* Cs$_{2}$Sr$_{2}$AsBi (#99): r2SCAN+D3(BJ)+SOC volume 45 A^3/atom